beta-Ga2O3 (C2/m), Rh substitutional on Ga, Ga(oct) site, charge state 0, [defect] = 1 × 10²⁰ cm⁻³, directional average by HSE06 (partly with r2SCAN force constants) + T-matrix and Boltzmann transport (remark: the same calculation in r2SCAN missed its lab check) → lattice contribution to the thermal conductivity at 200 K 26.1 W/(m K), lattice contribution to the thermal conductivity at 400 K 11.4 W/(m K), lattice contribution to the thermal conductivity at 600 K 7.42 W/(m K)